Formula  Space group  System  Method  Remark  IP [eV]
C10H8Br4CdN2  P21/c  (11-2) surface, ending in HBr (out of HBr2) over N, from the bulk band edges  r2SCAN+rVV10  -  6.5
SrZnPF  P4/nmm, No. 129  (100) surface, terminated by SrZnPF over SrZnPF, from the bulk band edges  HSE06  -  4.1
WSb2O6  P-1, No. 2  (001) surface, terminated by 4 O over 4 Sb, from the bulk band edges  HSE06  -  7.7
Cu3TeS3Cl  R3m, No. 160  (11-20) surface, terminated by CuTeSCl over Cu, from the bulk band edges  HSE06  -  6.2
AgInSiSe4  I-4  (110) surface, ending in half a plane of Se over In, from the bulk band edges  HSE06  -  5.9
Ba2NdBiO6  C2/m, No. 12  (100) surface, terminated by 2 O over NdBi, from the bulk band edges  HSE06  4f levels left out  6.0
TiSn3O8  Immm  (011) surface, ending in 2 O over TiSn, from the bulk band edges  r²SCAN  -  8.0
C12H12Dy2N2O16  P-1, No. 2  (100) surface, terminated by H (out of CH) over H (out of HN), H, a half layer of O, N (out of HN), C, C, CHO (out of CH2O) and 2 O, from the bulk band edges  r2SCAN+rVV10  4f levels left out  5.9
GaAl3N4  Pm, No. 6  (011) surface, terminated by Al2N2 over GaAlN2, from the bulk band edges  HSE06  -  6.6
Y2Zr8O19  P-4m2  (001) surface, ending in O over Zr, O, O and Zr, from the bulk band edges  r²SCAN  -  7.6
Cd2ZnTe3  Cc, No. 9  (33-1) surface, terminated by Cd2ZnTe3 over Cd2ZnTe3, from the bulk band edges  r2SCAN+rVV10  -  5.5
CsTaB2O6  Pmn2_1, No. 31  (110) surface, terminated by O (out of BO2) over BO (out of BO2) and 2 O, from the bulk band edges  r²SCAN  -  6.0
MgNbF6  C2/m, No. 12  (021) surface, terminated by a half layer of F over a half layer of Mg, F, a half layer of F and Nb, from the bulk band edges  r²SCAN  -  5.5
SrIrTeO6  P312, No. 149  (10-10) surface, terminated by Te over 2 O, from the bulk band edges  r²SCAN  -  5.1
Y4TiO4Se4  C2/m, No. 12  (20-1) surface, terminated by Se over Y, from the bulk band edges  HSE06  -  6.1
BaAuSeF  Cmme  (201) surface, ending in Ba over Se, from the bulk band edges  HSE06  -  4.1